Within SevenNet-l3i5 (machine-learned potential), 1T-SnSe2 (space group P-3m1) (remark: doubtful: it includes the strain energy of another functional's geometry) is found to have an E − E(I4/mcm) of -120.2 meV/atom.